Computed values

Calculations on an O atom (neighbours Ga at 1.88 Å (which has 4 O), Ga at 1.91 Å (4 O), Zn at 1.91 Å (3 O); 2.35 Å from the defect) at an O vacancy (charge +2; the missing O was bonded to 1 Ga and 3 Zn; nearest metals Ga at 2.1 Å, Zn at 2.2 Å, Zn at 2.3 Å, Zn at 2.4 Å and Zn at 3.7 Å) in amorphous gallium zinc oxide with an atomic Ga:Zn ratio of 1:1 with HSE06 on r2SCAN geometries (remark: such values missed their lab check; a learned potential made the glass) yield a ¹⁷O quadrupole coupling constant (C_Q) of 6.48 MHz and an electric field gradient asymmetry parameter of 0.69.
Calculations on an O atom (bonded to 1 In and 2 Ga at 1.86 to 2.01 Å) in amorphous In-Ga oxide (In:Ga = 2:1) (defect-free, quenched sample 6) with LAK on r2SCAN geometries (remark: such values missed their lab check; a learned potential made the glass) yield a ¹⁷O quadrupole coupling constant (C_Q) of 4.18 MHz.
Calculations on an O atom (bonded to 3 Ga; 2.67 Å from the defect) at interstitial H (charge -1; as H on metal; nearest metals Ga at 1.6 Å, Ga at 2.7 Å, Ga at 3.2 Å, Ga at 3.2 Å and Zn at 3.4 Å) in amorphous gallium zinc oxide with an atomic Ga:Zn ratio of 5:1 with HSE06 on r2SCAN geometries (remark: such values missed their lab check; a learned potential made the glass; usually not the lowest form at this charge; includes a lasting rearrangement of the glass) yield a ¹⁷O quadrupole coupling constant (C_Q) of 5.29 MHz.
Calculations on an O atom (bonded to 2 Ga and 1 Zn; 3.36 Å from the defect) at an O vacancy (charge 0; the missing O was bonded to 2 Ga and 1 Zn; nearest metals Zn at 1.3 Å, Ga at 1.6 Å, Ga at 2.8 Å, Ga at 3.2 Å and Ga at 3.5 Å) in amorphous gallium zinc oxide with an atomic Ga:Zn ratio of 2:1 with HSE06 on r2SCAN geometries (remark: such values missed their lab check; a learned potential made the glass; includes a lasting rearrangement of the glass) yield a ¹⁷O quadrupole coupling constant (C_Q) of -5.52 MHz.
With r2SCAN, we obtain for an O atom (bonded to 1 In and 2 Ga; 3.00 Å from the defect) at interstitial H (charge -1; as a hydroxyl; nearest metals Ga at 2.4 Å, In at 2.5 Å, In at 2.8 Å, In at 3.0 Å and In at 3.6 Å) in amorphous 3:2:1 indium-gallium-zinc oxide (remark: such values missed their lab check; a learned potential made the glass; it may ionize in a larger cell; metals trap two of the electrons, and in HSE06 such forms are almost never as stable as charge +1; the sign means little, as η is near 1) a ¹⁷O quadrupole coupling constant (C_Q) of 4.19 MHz and an electric field gradient asymmetry parameter of 0.93.
Calculations on an O atom (bonded to 2 Ga and 1 Zn; 2.40 Å from the defect) at an O vacancy with one H 2.7 Å away (charge -1; as H on metal; the missing O was bonded to 1 Ga and 2 Zn; the metals nearest to the vacant site are Ga at 1.4 Å, Zn at 1.8 Å, Ga at 2.9 Å, Zn at 3.4 Å and Ga at 3.7 Å) in low-density a-InGaZnO₄ (ρ = 5.53 g/cm³) with LAK on r2SCAN geometries (remark: such values missed their lab check; a learned potential made the glass; metals trap two of the electrons, and in HSE06 such forms are almost never as stable as charge +1) yield a ¹⁷O quadrupole coupling constant (C_Q) of 3.80 MHz.
With LAK on r2SCAN geometries, we obtain for an O atom (neighbours Ga at 1.92 Å (which has 3 O), Zn at 1.93 Å (4 O), In at 2.17 Å (6 O), In at 2.50 Å (4 O); 2.44 Å from the defect) at an O vacancy holding one H (charge -1; as H on metal; the missing O was bonded to 2 In and 2 Ga; nearest metals In at 1.6 Å, In at 2.1 Å, Ga at 2.2 Å, Ga at 2.3 Å and Zn at 3.4 Å) in amorphous 2:3:1 indium-gallium-zinc oxide (remark: such values missed their lab check; a learned potential made the glass; metals trap two of the electrons, and in HSE06 such forms are almost never as stable as charge +1) a ¹⁷O quadrupole coupling constant (C_Q) of -2.62 MHz and an electric field gradient asymmetry parameter of 0.72.
Calculations on an O atom (bonded to 1 Ga and 3 Zn; 3.67 Å from the defect) at interstitial H (charge -1; as a hydroxyl; nearest metals Zn at 2.4 Å, Zn at 2.5 Å, Zn at 2.6 Å, Zn at 2.6 Å and Ga at 3.2 Å) in amorphous gallium zinc oxide with an atomic Ga:Zn ratio of 1:2 with r2SCAN (remark: such values missed their lab check; a learned potential made the glass; metals trap two of the electrons, and in HSE06 such forms are almost never as stable as charge +1; includes a lasting rearrangement of the glass) yield a ¹⁷O quadrupole coupling constant (C_Q) of 2.36 MHz and an electric field gradient asymmetry parameter of 0.80.
Calculations on an O atom (bonded to 2 Ga at 1.78 to 1.80 Å) in amorphous 1:4:1 indium-gallium-zinc oxide (defect-free, quenched sample 6) with r2SCAN with semicore states (remark: such values missed their lab check; a learned potential made the glass) yield a ¹⁷O quadrupole coupling constant (C_Q) of -5.31 MHz.
With r2SCAN with semicore states, we obtain for an O atom (bonded to 2 In and 2 Zn at 1.98 to 2.21 Å) in amorphous 2:1:3 indium-gallium-zinc oxide (defect-free, quenched sample 6) (remark: such values missed their lab check; a learned potential made the glass) a ¹⁷O quadrupole coupling constant (C_Q) of 1.20 MHz.
Calculations on an O atom (bonded to 2 In and 2 Zn; 2.95 Å from the defect) at interstitial H (charge -1; as H on metal; nearest metals Zn at 1.7 Å, Zn at 1.8 Å, Zn at 2.9 Å, Zn at 2.9 Å and In at 3.1 Å) in amorphous 5:1:6 indium-gallium-zinc oxide with LAK on r2SCAN geometries (remark: such values missed their lab check; a learned potential made the glass; usually not the lowest form at this charge; the sign means little, as η is near 1) yield a ¹⁷O quadrupole coupling constant (C_Q) of 2.47 MHz.
Calculations on an O atom (bonded to 2 In and 2 Zn at 1.95 to 2.24 Å) in amorphous In-Zn oxide (In:Zn = 2:1) (defect-free, quenched sample 5) with r2SCAN with semicore states (remark: such values missed their lab check; a learned potential made the glass) yield a ¹⁷O quadrupole coupling constant (C_Q) of 2.60 MHz.